Calculations on SnCSi2O8 (Pmmm) with vdW-DF-cx (remark: doubtful: it includes the strain energy of another functional's geometry) yield a formation energy of -1.45 eV atom⁻¹.